Simulation summary

atomic H adsorbed on Ru(0001) precovered with 1.9 dmpd per nm², 1.59 nm² cell, dmpd: 2,4-dimethylpentadienyl | r²SCAN+rVV10//rev-vdW-DF2 (remark: the same calculation in rev-vdW-DF2 missed its lab check on clean surfaces) | formation energy (against H2(g)) -0.56 eV
gaseous Mo(iPr-amd)(C5Me5)(CO)2, from the crystal with space group Pnma, 4 formula units per primitive cell | rev-vdW-DF2 | dipole moment 5.58 D | mean Mo-C bond length 2.248 Å | mean Mo-N bond length 2.187 Å
gaseous TaCl3(NC4H8), name: trichloro(pyrrolidino)tantalum | ωB97M-V//ωB97X-D3(BJ) (remark: not checked against measurements; a ground state's spin is unsure) | adiabatic electron affinity 1.11 eV
diamond-cubic Ge in Fd-3m, B on Ge's site next to interstitial O, at the measured lattice, charge -1, atom: Ge with 1 O at 1.79 Å and 3 Ge at 2.43 Å, 1.8 Å from the defect | r²SCAN ΔSCF (remark: such values missed their lab check; one k-point can split like atoms by about 0.3 eV) | initial-state part of the Ge 2p shift (relative to the perfect crystal) -0.07 eV | final-state (screening) part of the Ge 2p shift (relative to the perfect crystal) 0.25 eV
formation of RhH2(NH2)(CO)3 from RhH(CO)3 and NH3 by gas-phase oxidative addition | ωB97M-V//ωB97X-D3(BJ) (remark: this method missed its lab check on activation energies) | activation enthalpy at 298 K (from separated reactants, singlet path) 149.5 kJ/mol
dissociative attachment process e + GeH2I2 → H + GeHI2⁻ in the gas phase | ωB97M-V//ωB97X-D3(BJ) (remark: not checked against measurements) | thermochemical threshold energy at 0 K -0.07 eV
reaction Sc(CH3NC(CH3)NCH2)* → Sc* + CH3NC(CH3)NCH2* on Al/Sc-terminated Al3Sc(111) precovered with 12.1 N per nm², A = 1.16 nm² | RPBE//rev-vdW-DF2 (remark: the surface itself rearranges; the layer rearranges into a higher form than its reference, and a lower one may exist; the layer has a lower arrangement that the search missed; counts from the reactant's rearranged layer; the top may be too high, as its layer is in a higher form than the reactant's; may include a further rebuilding of the surface; only an estimate, as no saddle converged) | reverse activation barrier from the separately adsorbed products 1.83 eV
monoclinic (P21/c) HfO2 with La on 9.38% of the cation sites and P on 9.38% of the cation sites, stress-free, one quasi-random Hf26La3P3O64 cell | r²SCAN+rVV10 (remark: not checked against measurements) | mean optical permittivity 4.36
PF3 adsorbate on the Co/Si-terminated CoSi(100) facet | r²SCAN+rVV10//rev-vdW-DF2 (remark: the same calculation in rev-vdW-DF2 missed its lab check; the slab's lower magnetic state isn't used) | adsorption energy (negative if bound) -2.22 eV | formation energy (against HF(g), PH3(g) and H2(g)) -3.62 eV
bare NiSi(010), in the setting Pnma, whose b is the shortest axis, surface Ni atom (bonded to 4 Si, and to Cl of the adsorbate; 0.2 Å above the adsorbate-free surface's top heavy atom) beside intact adsorbed SnCl4, coverage 0.89 per nm² | RPBE ΔSCF on r²SCAN+rVV10 geometries (remark: its lab check passed, but had no case like this; the thin slab distorts; the surface is metastable, as it has a lower form; partly dissociated, with a bond stretched by over 18%; its calibration, in a metal, may not carry over; at best metastable, as a reacted form is lower) | core-level Ni 2p3/2 binding energy (from the Fermi level, calibrated to one measured line) 852.88 eV
gas-phase oxidative addition of SiH4 to Ir(acac)(CO)2 to give IrH(SiH3)(acac)(CO)2, acac: acetylacetonate | ωB97M-V//ωB97X-D3(BJ) (remark: this method missed its lab check on activation energies) | activation enthalpy at 298 K (from separated reactants, singlet path) 57.3 kJ/mol
a-In–Ga–Zn–O with cation ratio In:Ga:Zn = 3:1:2, Zn atom (bonded to 5 O; to 4 O without the defect; 2.20 Å from the defect) at interstitial H (charge -1; as a hydroxyl; nearest metals Zn at 2.2 Å, In at 2.5 Å, In at 2.7 Å, Ga at 3.3 Å and Ga at 3.3 Å) | LAK on r²SCAN geometries (remark: such values missed their lab check; a learned potential made the glass; the structure isn't a minimum in HSE06; it may ionize in a larger cell; metals trap two of the electrons, and in HSE06 such forms are almost never as stable as charge +1; includes a lasting rearrangement of the glass) | quadrupole coupling C_Q of ⁶⁷Zn 15.8 MHz
pair of neutral I and Au atoms in vacuum, lowest-lying state found, measured from the free-atom dissociation limit | scalar-relativistic MP2 (remark: not checked against measurements) | interaction energy (0.45 Å apart) 6234.4 eV | interaction energy (0.5 Å apart) 4519.4 eV | interaction energy (0.6 Å apart) 2541.1 eV | interaction energy (0.7 Å apart) 1473.4 eV | interaction energy (0.8 Å apart) 886.7 eV | interaction energy (0.9 Å apart) 555.3 eV
gaseous EtCp⁺, triplet, cation of: ethylcyclopentadienyl radical | ωB97X-D3(BJ) (remark: a ground state's spin is unsure) | zero-point energy 3.752 eV
wurtzite Al0.75Sc0.25N with O on 6.25% of the anion sites and compensating vacancies on 2.08% of the cation sites, (0001) film at -1% biaxial strain, one quasi-random Al35Sc12N45O3 cell, single domain | DFT-LDA (remark: not checked against measurements) | elastic constant C11 321 GPa | elastic constant C12 159 GPa | elastic constant C13 129 GPa | elastic constant C33 259 GPa | elastic constant C44 91 GPa
cubic copper (Cu) in Fm-3m, substitutional-interstitial Mo-H pair (Mo on the Cu site), periodic simulation cell of 108 sites | RPBE on rescaled r²SCAN geometries (remark: not checked against measurements; only an order of magnitude, with no vibrational entropy) | log10 of the equilibrium pairing constant (the pairs' concentration over the product of the lone atoms', all per host atom, in dilute solution at 100 °C) 4.4 | log10 of the equilibrium pairing constant (the pairs' concentration over the product of the lone atoms', all per host atom, in dilute solution at 400 °C) 2.9
bare C54-TiSi2(001), C atom (bonded to H, C and N) of intact adsorbed pyrrole, coverage 0.64 per nm² | r²SCAN ΔSCF on r²SCAN+rVV10 geometries (remark: not checked against measurements; the thin slab distorts; the surface is metastable, as it has a lower form) | core-level C 1s binding-energy shift (relative to C bonded to H, N and C in gaseous pyrrole, after adding the adsorbate-free surface's work function) -1.79 eV | initial-state part of the C 1s shift (relative to C bonded to H, N and C in gaseous pyrrole, after adding the adsorbate-free surface's work function) 0.89 eV | final-state (screening) part of the C 1s shift (relative to C bonded to H, N and C in gaseous pyrrole, after adding the adsorbate-free surface's work function) -2.68 eV
TiCl4 on clean InAs(110), associative (non-dissociative) adsorption at 0.64 nm⁻² | r²SCAN+rVV10 (remark: this method missed its lab check) | adsorption energy (negative if bound) -1.04 eV
clean (100)-oriented TiN surface, Si atom (bonded to O and 3 C) of intact adsorbed SiMe3(OMe), adsorbed at a surface density of 0.86 × 10¹⁴ per cm² | r²SCAN ΔSCF on r²SCAN+rVV10 geometries (remark: not checked against measurements; the hole is probably overscreened in this small cell) | core-level Si 2p3/2 binding-energy shift (relative to Si bonded to O and 3 C in gaseous SiMe3(OMe), after adding the adsorbate-free surface's work function) -0.69 eV | final-state (screening) part of the Si 2p3/2 shift (relative to Si bonded to O and 3 C in gaseous SiMe3(OMe), after adding the adsorbate-free surface's work function) -1.70 eV
shorted thin-film capacitor of wurtzite-structured Ga0.67Sc0.33N(0001) with Ti-terminated TiN(111) as top and bottom electrodes, 8 cation planes thick, ordered alloy with zigzag chains of the rarer cation, rock-salt TiN strained to fit the film, single domain, planes counted from the interface that the polarization points away from | r²SCAN+rVV10 (remark: not checked against measurements; an interface reacted) | density of states at the Fermi level in cation plane 1 0.086 per eV per cation | density of states at the Fermi level in cation plane 2 0.014 per eV per cation | density of states at the Fermi level in cation plane 3 0.0015 per eV per cation | density of states at the Fermi level in cation plane 4 0.00050 per eV per cation | density of states at the Fermi level in cation plane 5 0.0017 per eV per cation | density of states at the Fermi level in cation plane 6 0.018 per eV per cation
reaction Si2* → 2 Si* on Al-terminated θ-CuAl2(001) | r²SCAN+rVV10//rev-vdW-DF2 (remark: the same calculation in rev-vdW-DF2 missed its lab check; an earlier saddle may be higher; no saddle was found on the path) | energy of the proposed path's top above the adsorbed reactant 0.27 eV
orthorhombic W2CoB2 in Immm, relaxed using the r2SCAN functional, a the shortest axis and c the longest | r2SCAN meta-GGA | product ρλ of resistivity and mean free path (constant mean free path, along a) 10.3 ×10⁻¹⁶ Ω m² | product ρλ of resistivity and mean free path (constant mean free path, along b) 8.34 ×10⁻¹⁶ Ω m² | product ρλ of resistivity and mean free path (constant mean free path, along c) 14.8 ×10⁻¹⁶ Ω m² | product ρλ of resistivity and mean free path (constant mean free path, from the conductivity's mean over directions) 10.6 ×10⁻¹⁶ Ω m²
a-GaZnO (Ga:Zn = 5:1), Ga atom (neighbours O at 1.79, 1.82, 1.89 and 1.90 Å; nearest metal Ga at 2.89 Å; 4.72 Å from the defect) at an O vacancy (charge +1; the missing O was bonded to 3 Ga; nearest metals Ga at 1.6 Å, Ga at 2.7 Å, Ga at 2.8 Å, Ga at 3.1 Å and Ga at 3.4 Å) | HSE06 on r²SCAN geometries (remark: a learned potential made the glass; this form is never the stable one in HSE06) | net s spin on the atom (in its PAW sphere) 0.001 electrons | net p spin on the atom (in its PAW sphere) 0.001 electrons | net d spin on the atom (in its PAW sphere) 0.000 electrons
hydroxylated monoclinic HfO2(-111) with terminal OH, bridging OH and H2O densities of 2.3, 2.3 and 2.3 nm⁻², respectively, etch step HF(g) → F (on 1 Hf) + H (on 1 O) (HF splitting its H-F bond, starting over Hf and O), cell area 1.31 nm² | rev-vdW-DF2//r²SCAN+rVV10 (remark: not checked against measurements) | adsorption energy before reaction (negative if bound) -0.69 eV | reaction energy (from the separated reactants to the product) -1.41 eV | energy of the same dissociation (from the separated reactants to its lowest product found, which may be bonded otherwise than in the equation) -1.42 eV
Al-substituted polar orthorhombic Hf0.5Zr0.5O2 with Al on 6.25% of cation sites, having compensating vacancies on 1.56% and uncompensated vacancies on 3.12% of its O sites, zero external stress, random alloy modelled by one Hf15Zr15Al2O61 SQS | r²SCAN+rVV10 (remark: not checked against measurements) | mean static permittivity (at fixed strain) 24.4 | mean optical permittivity 5.17 | static permittivity along the long axis a (at fixed strain) 20.9 | static permittivity along b (at fixed strain) 25.7 | static permittivity along the polar axis c (at fixed strain) 26.6
bare Si(100), with buckled dimers (p(2×2)), reaction HfCp(NMe2)3 → Hf(C5H5)(NMe2)2* + NMe2* (dissociative adsorption), 1.18 nm² cell | r²SCAN+rVV10 (remark: the saddle covers only a later part of the step) | Hf-Si distance at the transition state (a bond that the reaction forms) 2.85 Å | N-Si distance at the transition state (a bond that the reaction forms) 1.81 Å | Hf-N distance at the transition state (a bond that the reaction breaks) 3.06 Å | lower bound on the transition state's imaginary frequency 26 cm-1
rutile germanium oxide, substitutional Ga impurity at the Ge site (Ga_Ge), ground-state structure at each charge state q | DD-r²SCAN (remark: the supercell may bias an open shell's anisotropy; not checked against measurements) | slope of the formation energy with tensile biaxial strain in the (001) plane (charge 0) -83 meV/% | slope of the formation energy with tensile strain under uniaxial stress along [100] (charge 0) -22 meV/%
the gas-phase dissociative electron attachment e⁻ + LaFCl2 → LaFCl⁻ + Cl | r²SCAN-D4//ωB97X-D3(BJ) (remark: not checked against measurements) | thermochemical threshold energy at 0 K 4.44 eV
amorphous TiO2 with 4.1 OH per 100 Å² of surface, reaction O-H* + Hf(NMe2)4 → O-Hf(NMe2)3* + HNMe2 (Hf(NMe2)4 = tetrakis(dimethylamido)hafnium) at a full inhibitor layer of butanethiol (bound by BuSH + OH* → C4H9S* + H2O; 2.7 per nm²), supercell area of 1.46 nm² | HSE06-D3(BJ)//r²SCAN+rVV10 (remark: not checked against measurements; a surface atom is drawn up, over an unknown barrier; one patch of a glass that a learned potential made) | reaction energy (from the separated reactants to the adsorbed products) -1.94 eV | reaction energy (from the separated reactants to the separated products) -1.16 eV
hydroxylated low-cristobalite SiO2(101) with 4.9 non-geminal silanols per nm², after 1.2 HF per nm² have adsorbed, cell area 1.63 nm² | rev-vdW-DF2//r²SCAN+rVV10 | shift of the vacuum level from the unmodified surface (against the potential deep in the slab) 0.30 eV
amorphous Al2O3 with 7.2 OH per 100 Å² of surface, reaction iPrOH → OiPr* + H* (by O-H scission; iPrOH = isopropanol), supercell area of 1.11 nm² | HSE06-D3(BJ)//r²SCAN+rVV10 (remark: not checked against measurements; one patch of a glass that a learned potential made; the product is barely a minimum; the slab has a lower form) | reaction energy (from the separated reactants to the adsorbed products) -0.62 eV
(110)-oriented TiO2/ZrO2 superlattice in the rutile structure, alternating 2 and 2 cation planes, relaxed to zero stress, space group P-1, ideal rutile axes with a ≤ b, single-domain response at constant strain and 0 K | DFT (PBEsol) (remark: the same calculation in r2SCAN+rVV10 missed its lab check; undoped rutile TiO2 comes out much too soft) | permittivity between fields of ±1 MV/cm (normal to the layers) 55.7 | polarization induced by 1 MV/cm (normal to the layers) 4.85 μC/cm² | energy density stored at 1 MV/cm (normal to the layers) 2.41 J/cm³